HSE06 gives F_O–Zr_Hf in HfO2 (No. 29) (charge 0, spin 1/2, on the O site with 3 Hf at a mean 2.10 Å, about C1 symmetry, nucleus: O with 3 Hf at 2.13 to 2.18 Å and 1 Zr at 2.19 Å, 2.19 Å from the atom with the most spin) (remark: the electron may be partly the host's own) a ¹⁷O principal hyperfine coupling constant (smallest in magnitude) of 3.24 MHz, a ¹⁷O A-tensor eigenvalue of intermediate magnitude of 4.80 MHz, a principal component of A(¹⁷O) with the largest absolute value of -15.6 MHz and a core-polarization contribution to the ¹⁷O isotropic hyperfine coupling constant of 3.67 MHz.
r2SCAN on r2SCAN+rVV10 geometries gives a W atom (in F5W; bonded to 5 F, and to Al of the surface) of the adsorbed product of the step WF6 → WF5* + F* on pristine Al(111) (areal coverage of 0.91 per square nanometer) (remark: the product may have lower forms) an atoms-in-molecules (AIM) charge on W in the ground state of 0.92 e, a W Bader charge (core-hole state, incl. hole charge) of 0.65 e and a ΔN_Bader of the adsorbate (core-hole state minus ground state, overestimates charge transfer) of 1.16.
HSE06-D3(BJ)//r2SCAN+rVV10 predicts that the reaction GeH4(g) → GeH3* + H* (dissociative adsorption; GeH3 goes to the Al atom and H to the As atom) at two bonded surface atoms (bare Al and bare As) on clean AlAs(110) surface (periodic cell with a 1.36 nm² cross section) (remark: not checked against measurements) has a reactant Ead (negative for exothermic adsorption) of -0.57 eV, a ΔE_rxn (separated reactants → product) of -0.17 eV and a reaction energy from infinitely separated reactants to the product, best site found of -0.98 eV.
r2SCAN molecular dynamics gives the recoil ejection of As from the surface of bare InAs(110) surface (1.57 nm² slab at 0 K, outermost As with 3 bonds to substrate In, launched at 6.863 eV along the outward normal, single run) a net upward shift of the arsenic atom 13.93 fs into the trajectory of 0.57 Å, a net upward shift of the arsenic atom 25.8 fs into the trajectory of 1.02 Å, a net upward shift of the arsenic atom 42.39 fs into the trajectory of 1.55 Å, a net upward shift of the arsenic atom 62.58 fs into the trajectory of 2.07 Å, a net upward shift of the arsenic atom 86.14 fs into the trajectory of 2.57 Å and a net upward shift of the arsenic atom 112.88 fs into the trajectory of 3.05 Å.